First-principles data

Task: estimate the rev-vdW-DF2 result for CCHCHCHCCHCHC on the (111) surface of rhodium precovered with 4.0 nitrogen atoms per nm² (1.01 nm² cell) (remark: the layer rearranges into a higher form than its reference, and a lower one may exist).
Answer: shortest C-Rh distance (adsorbate C, surface Rh) 1.93 angstrom and maximum C–C bond distance in the adsorbate 1.45 angstrom

Q: What does rev-vdW-DF2 give for surface-bound Al(2,4-pentanedionate)(CH3)2 on RhAl (110), Al/Rh-terminated (acac: acetylacetonate)?
A: The shortest C-Rh distance (adsorbate C, surface Rh) is 2.18 angstrom, the shortest O-Al distance (adsorbate O, surface Al) is 1.88 angstrom, the shortest C-Al distance (adsorbate C, surface Al) is 2.54 angstrom, the aluminum–carbon bond length in the adsorbate is 1.96 angstrom, the maximum C–C bond distance in the adsorbate is 1.52 angstrom and the longest intra-adsorbate Al-O bond length is 1.87 angstrom.